Simulation summary

Task: estimate the transition-state theory on rev-vdW-DF2//r2SCAN+rVV10 result for the reaction ZrCp(NMe2)3 → Zr(C5H5)(NMe2)2* + NMe2* (dissociative adsorption) on bare β-Si3N4(0001) (1.50 nm² supercell) (remark: r2SCAN+rVV10 missed its lab check on barriers).
Answer: log10 of the rate constant (s⁻¹) for reaction from the adsorbed state at 100 °C -2.8, log10 of the rate constant (s⁻¹) for reaction from the adsorbed state at 200 °C 0.4, log10 of the rate constant (s⁻¹) for reaction from the adsorbed state at 300 °C 2.6 and log10 of the rate constant (s⁻¹) for reaction from the adsorbed state at 400 °C 4.1

Q: What does transition-state theory on rev-vdW-DF2//r2SCAN+rVV10 give for the reaction O-H* + Mn(EtCp)2 → O-Mn(EtCp)* + EtCpH (first ligand exchange) on hydroxylated α-Al₂O₃ substrate, (0001) face, bridging OH site density 15.3 nm⁻² (1.37 nm² surface cell) (remark: r2SCAN+rVV10 missed its lab check on barriers; crowded by its periodic images)?
A: The log10 of the rate constant in s⁻¹ from the adsorbed state at 100 °C is 2.7, the log10 of the rate constant in s⁻¹ from the adsorbed state at 200 °C is 4.9, the log10 of the rate constant in s⁻¹ from the adsorbed state at 300 °C is 6.4 and the log10 of the rate constant in s⁻¹ from the adsorbed state at 400 °C is 7.4.

Q: What does transition-state theory on rev-vdW-DF2//r2SCAN+rVV10 give for the reaction O-H* + SiMe(OMe)3 + H2O → O-SiMe(OMe)2* + MeOH + H2O (first ligand exchange) on hydroxylated α-cristobalite SiO₂(101) (single silanols, 4.9 OH/nm²) (1.63 nm² supercell) (remark: r2SCAN+rVV10 missed its lab check on barriers)?
A: The log10 of the rate constant (s⁻¹) for reaction from the adsorbed state at 100 °C is -4.1, the log10 of the rate constant (s⁻¹) for reaction from the adsorbed state at 200 °C is -1.0, the log10 of the rate constant (s⁻¹) for reaction from the adsorbed state at 300 °C is 1.1 and the log10 of the rate constant (s⁻¹) for reaction from the adsorbed state at 400 °C is 2.5.

Q: What does transition-state theory on rev-vdW-DF2//r2SCAN+rVV10 give for the reaction SiHCl3(g) → SiCl3* + H* (dissociative adsorption) at facing atoms of two dimer rows (bare Si and bare Si) on clean silicon (001) surface with the 2×1 reconstruction (2.36 nm² supercell) (remark: r2SCAN+rVV10 missed its lab check on barriers; a bare dimer is flat rather than buckled in some state; a spin crossing wasn't calculated)?
A: The log10 of the rate constant (s⁻¹) for reaction from the adsorbed state at 800 °C is 8.7 and the log10 of the rate constant (s⁻¹) for reaction from the adsorbed state at 1000 °C is 9.3.

Task: estimate the transition-state theory on ωB97M-V//r2SCAN+rVV10 result for the reaction O-H* + O-ZrBr3* → (O)2ZrBr2* + HBr (later ligand exchange; following O-H* + ZrBr4 → O-ZrBr3* + HBr; the grafted Zr is bonded to two O and one OH of the surface) on hydroxylated (1̄11) surface of monoclinic ZrO₂, bearing 4.5 bridging OH groups per square nanometre (1.33 nm² surface cell) (remark: r2SCAN+rVV10 missed its lab check on barriers; may be largely strain; the products lie above the transition state; the saddle may be that of another motion).
Answer: lg(k/s⁻¹), intermediate → TS, at 100 °C -14.6, lg(k/s⁻¹), intermediate → TS, at 200 °C -8.7, lg(k/s⁻¹), intermediate → TS, at 300 °C -4.8 and lg(k/s⁻¹), intermediate → TS, at 400 °C -2.1

Task: estimate the transition-state theory on rev-vdW-DF2//r2SCAN+rVV10 result for the reaction Si(SiH3)4(g) → Si(SiH3)3* + SiH3* (dissociative adsorption) at the two atoms of one dimer (bare Ge and bare Ge) on Ge(001)-(2×1) with all other surface sites capped by H (2.56 nm² surface cell) (remark: r2SCAN+rVV10 missed its lab check on barriers; a lower path may exist).
Answer: log10 of the rate constant in s⁻¹ from the adsorbed state at 300 °C 4.2, log10 of the rate constant in s⁻¹ from the adsorbed state at 400 °C 5.4 and log10 of the rate constant in s⁻¹ from the adsorbed state at 500 °C 6.2

Task: estimate the transition-state theory on rev-vdW-DF2//r2SCAN+rVV10 result for the reaction GaCH3* → Ga* + CH3* (decomposition of an adsorbed fragment; the group's CH3 moves to a surface Ge atom that is two bonds from its site) bridging the two atoms of one dimer (Si and Si) on otherwise clean Si0.5Ge0.5(001)-2×1, strained to the lattice of Si (−2.0%) (2.36 nm² cell) (remark: r2SCAN+rVV10 missed its lab check on barriers; one random arrangement of the alloy; the surface rearranged as it relaxed).
Answer: log10 of the rate constant in s⁻¹ from the start of the path at 400 °C 6.0, log10 of the rate constant in s⁻¹ from the start of the path at 600 °C 7.5, log10 of the rate constant in s⁻¹ from the start of the path at 800 °C 8.4 and log10 of the rate constant in s⁻¹ from the start of the path at 1000 °C 9.1

Task: estimate the transition-state theory on HSE06-D3(BJ)//r2SCAN+rVV10 result for the reaction O-SiMe2(NMe2)* + H2O → O-SiMe2(OH)* + HNMe2 (co-reactant's ligand exchange; following O-H* + SiMe2(NMe2)2 → O-SiMe2(NMe2)* + HNMe2; the grafted Si is bonded to one O of the surface) on amorphous InGaZnO₄ with a surface OH density of 6.9 nm⁻² (1.16 nm² supercell) (remark: r2SCAN+rVV10 missed its lab check on barriers; a higher saddle may lie on the way; one patch of a glass that a learned potential made).
Answer: log10 k (s⁻¹) from an intermediate, T = 300 °C 3.6 and log10 k (s⁻¹) from an intermediate, T = 400 °C 4.9

Task: estimate the transition-state theory on rev-vdW-DF2//r2SCAN+rVV10 result for the etch step (*Si)CH3 + *Si-H → *Si-*Si + CH4(g) (CH4 leaving, with a neighbour's H; once the site has reacted with 2 H2) on H-covered 4H-SiC(0001̄) with one adatom bound to each topmost C (0.98 nm² surface cell) (remark: r2SCAN+rVV10 missed its lab check on barriers; on the hexagonally stacked one of this polytype's two terraces).
Answer: log₁₀[k(25 °C)/s⁻¹] for the barrier-crossing step -4.6, log₁₀[k(250 °C)/s⁻¹] for the barrier-crossing step 3.4 and log₁₀[k(600 °C)/s⁻¹] for the barrier-crossing step 7.7

Q: What does transition-state theory on r2SCAN+rVV10 give for the reaction O-H* + O-Zr(OH)3* → (O)2Zr(OH)2* + H2O (condensation; following O-H* + ZrCl4 → O-ZrCl3* + HCl and then O-ZrCl3* + H2O → O-ZrCl2(OH)* + HCl and then O-ZrCl2(OH)* + H2O → O-ZrCl(OH)2* + HCl and then O-ZrCl(OH)2* + H2O → O-Zr(OH)3* + HCl; the grafted Zr is bonded to two O and one OH of the surface) on hydroxylated monoclinic HfO2(-111), with 2.3 terminal OH and 2.3 bridging OH per nm² (1.31 nm² cell) (remark: not checked against measurements; the products lie above the transition state)?
A: The base-10 logarithm of the barrier-crossing rate constant in s⁻¹ at 100 °C is 0.5, the base-10 logarithm of the barrier-crossing rate constant in s⁻¹ at 200 °C is 2.8, the base-10 logarithm of the barrier-crossing rate constant in s⁻¹ at 300 °C is 4.3 and the base-10 logarithm of the barrier-crossing rate constant in s⁻¹ at 400 °C is 5.4.